First-principles data

non-crystalline SiO₂ with 4.1 surface OH groups per square nanometer, bis(ethylcyclopentadienyl)ruthenium adsorbed on a full inhibitor layer of (diethylamino)trimethylsilane (bound by SiMe3(NEt2) + H* → SiC3H9* + C4H11N; 2.8 per nm²), 1.45 nm² cell; HSE06-D3(BJ)//r²SCAN+rVV10 (remark: not checked against measurements; one patch of a glass that a learned potential made; the slab has a lower form); adsorption energy of the intact molecule, negative when bound: -0.65 eV